First-principles data

We ran r²SCAN on an O atom (bonded to 3 In and 1 Ga; 3.03 Å from the defect) at an O vacancy with one H 4.0 Å away (charge -1; as H on metal; the missing O was bonded to 2 In and 1 Ga; the metals nearest to the vacant site are Zn at 1.7 Å, In at 2.0 Å, In at 2.5 Å, Zn at 3.0 Å and Ga at 3.5 Å) in amorphous InGaZnO4 (cooled at 270 K/ps) (remark: not checked against measurements; a learned potential made the glass; it may ionize in a larger cell; metals trap two of the electrons, and in HSE06 such forms are almost never as stable as charge +1; without the cell's charged background, about 0.2 eV higher per unit of positive charge; with the core hole its sign may differ) and found that its initial-state O 1s core-level binding energy shift relative to the O average in the defect-free film is 0.08 eV and its O 1s BE shift (initial state only, same atom, defective minus pristine) is -0.29 eV.
When an O atom (bonded to 2 In and 2 Ga; 3.77 Å from the defect) at interstitial H (charge -1; as a hydroxyl; nearest metals Ga at 2.3 Å, In at 2.4 Å, Ga at 2.6 Å, In at 2.6 Å and In at 3.4 Å) in amorphous ternary oxide containing indium and gallium in a mole ratio of 3 to 1 is calculated with r²SCAN (remark: not checked against measurements; a learned potential made the glass; it may ionize in a larger cell; metals trap two of the electrons, and in HSE06 such forms are almost never as stable as charge +1; without the cell's charged background, about 0.2 eV higher per unit of positive charge; with the core hole its sign may differ), the initial-state O 1s core-level binding energy shift relative to the O average in the defect-free film is 0.38 eV and the O 1s BE shift (initial state only, same atom, defective minus pristine) is -0.11 eV.
When an O atom (bonded to 1 In, 1 Ga and 1 Zn; to 2 In, 1 Ga and 1 Zn without the defect; 3.31 Å from the defect) at an O vacancy holding one H (charge -1; as H on metal; the missing O was bonded to 4 In; nearest metals In at 1.8 Å, In at 2.1 Å, In at 2.5 Å, In at 2.5 Å and Ga at 3.4 Å) in amorphous In-Ga-Zn oxide (In:Ga:Zn = 4:1:1) is calculated with r²SCAN (remark: not checked against measurements; a learned potential made the glass; it may ionize in a larger cell; metals trap two of the electrons, and in HSE06 such forms are almost never as stable as charge +1; without the cell's charged background, about 0.2 eV higher per unit of positive charge; with the core hole its sign may differ), the initial-state O 1s core-level binding energy shift relative to the O average in the defect-free film is -0.24 eV and the O 1s BE shift (initial state only, same atom, defective minus pristine) is -0.23 eV.
When an O atom (bonded to 1 Ga and 3 Zn; 3.94 Å from the defect) at interstitial H (charge +1; as a hydroxyl; nearest metals Zn at 2.5 Å, Ga at 2.5 Å, Zn at 2.6 Å, Zn at 2.9 Å and Zn at 3.1 Å) in amorphous ternary oxide containing gallium and zinc in a mole ratio of 1 to 2 is calculated with r²SCAN (remark: not checked against measurements; a learned potential made the glass; without the cell's charged background, about 0.2 eV higher per unit of positive charge; with the core hole its sign may differ), the initial-state O 1s core-level binding energy shift relative to the O average in the defect-free film is 0.48 eV and the O 1s BE shift (initial state only, same atom, defective minus pristine) is 0.27 eV.
When an O atom (bonded to 3 In and 1 Zn; 3.51 Å from the defect) (the lower in shift of 2 such) at an O vacancy holding one H (charge -1; as H on metal; the missing O was bonded to 3 In; nearest metals In at 1.8 Å, In at 2.1 Å, In at 2.7 Å, In at 3.5 Å and In at 3.6 Å) in amorphous ternary oxide containing indium and zinc in a mole ratio of 2 to 1 is calculated with r²SCAN (remark: not checked against measurements; a learned potential made the glass; it may ionize in a larger cell; metals trap two of the electrons, and in HSE06 such forms are almost never as stable as charge +1; without the cell's charged background, about 0.2 eV higher per unit of positive charge; with the core hole its sign may differ), the initial-state O 1s core-level binding energy shift relative to the O average in the defect-free film is -0.31 eV and the O 1s BE shift (initial state only, same atom, defective minus pristine) is -0.05 eV.
We ran r²SCAN on an O atom (bonded to 1 In and 3 Ga; 2.82 Å from the defect) at an O vacancy (charge 0; the missing O was bonded to 3 Ga; nearest metals Ga at 1.5 Å, Ga at 2.0 Å, Ga at 2.1 Å, In at 3.5 Å and Ga at 3.7 Å) in amorphous ternary oxide containing indium and gallium in a mole ratio of 1 to 5 (remark: not checked against measurements; a learned potential made the glass; with the core hole its sign may differ) and found that its initial-state O 1s core-level binding energy shift relative to the O average in the defect-free film is 0.34 eV and its O 1s BE shift (initial state only, same atom, defective minus pristine) is 0.07 eV.
When an O atom (bonded to 3 Ga; 2.36 Å from the defect) at an O vacancy (charge 0; the missing O was bonded to 3 Ga; nearest metals Ga at 1.5 Å, Ga at 1.5 Å, Ga at 2.4 Å, Ga at 3.0 Å and Ga at 3.0 Å) in amorphous In-Ga oxide (In:Ga = 1:2) is calculated with r²SCAN (remark: not checked against measurements; a learned potential made the glass; with the core hole its sign may differ), the initial-state O 1s core-level binding energy shift relative to the O average in the defect-free film is 0.59 eV and the O 1s BE shift (initial state only, same atom, defective minus pristine) is 0.36 eV.
When an O atom (bonded to 3 In; to 2 In and 1 Ga without the defect; 1.81 Å from the defect) at interstitial H (charge -1; as a hydroxyl; nearest metals In at 2.4 Å, In at 2.5 Å, In at 2.5 Å, In at 2.6 Å and Ga at 3.0 Å) in amorphous ternary oxide containing indium and gallium in a mole ratio of 2 to 1 is calculated with r²SCAN (remark: not checked against measurements; a learned potential made the glass; metals trap two of the electrons, and in HSE06 such forms are almost never as stable as charge +1; includes a lasting rearrangement of the glass; without the cell's charged background, about 0.2 eV higher per unit of positive charge; with the core hole its sign may differ), the initial-state O 1s core-level binding energy shift relative to the O average in the defect-free film is -0.42 eV and the O 1s BE shift (initial state only, same atom, defective minus pristine) is 0.23 eV.
We ran r²SCAN on an O atom (bonded to 1 In and 2 Ga; 2.79 Å from the defect) at an O vacancy holding one H (charge +1; as H on metal; the missing O was bonded to 2 In and 1 Ga; nearest metals Ga at 1.8 Å, In at 2.1 Å, In at 2.6 Å, In at 3.2 Å and In at 3.7 Å) in In-Ga-Zn oxide (amorphous, 3:1:1 metal atomic ratio) (remark: not checked against measurements; a learned potential made the glass; without the cell's charged background, about 0.2 eV higher per unit of positive charge; with the core hole its sign may differ) and found that its initial-state O 1s core-level binding energy shift relative to the O average in the defect-free film is -0.24 eV and its O 1s BE shift (initial state only, same atom, defective minus pristine) is 0.10 eV.
When an O atom (bonded to 1 In and 2 Ga; 3.82 Å from the defect) at an O vacancy (charge +2; the missing O was bonded to 1 In and 2 Ga; nearest metals In at 2.0 Å, Ga at 2.3 Å, Ga at 2.5 Å, Ga at 3.5 Å and Ga at 3.7 Å) in In-Ga-Zn oxide (amorphous, 2:3:1 metal atomic ratio) is calculated with r²SCAN (remark: not checked against measurements; a learned potential made the glass; includes a lasting rearrangement of the glass; without the cell's charged background, about 0.2 eV higher per unit of positive charge; with the core hole its sign may differ), the initial-state O 1s core-level binding energy shift relative to the O average in the defect-free film is 0.34 eV and the O 1s BE shift (initial state only, same atom, defective minus pristine) is 0.20 eV.
When an O atom (bonded to 2 Ga and 1 Zn; 3.88 Å from the defect) at interstitial H (charge -1; as a hydroxyl; nearest metals Zn at 2.3 Å, Ga at 2.4 Å, Ga at 2.5 Å, Zn at 2.6 Å and Ga at 3.3 Å) in amorphous Ga-Zn oxide (Ga:Zn = 2:1) is calculated with r²SCAN (remark: not checked against measurements; a learned potential made the glass; it may ionize in a larger cell; metals trap two of the electrons; without the cell's charged background, about 0.2 eV higher per unit of positive charge; with the core hole its sign may differ), the initial-state O 1s core-level binding energy shift relative to the O average in the defect-free film is -0.40 eV and the O 1s BE shift (initial state only, same atom, defective minus pristine) is -0.42 eV.
When an O atom (neighbours Ga at 1.88 Å (which has 4 O), Zn at 2.00 Å (4 O), In at 2.14 Å (5 O), In at 2.38 Å (6 O)) in In-Ga-Zn oxide (amorphous, 2:1:3 metal atomic ratio) (pristine structure from quench run 7) is calculated with r²SCAN (remark: not checked against measurements; a learned potential made the glass), the initial-state O 1s core-level binding energy shift relative to the O average in the defect-free film is 0.28 eV.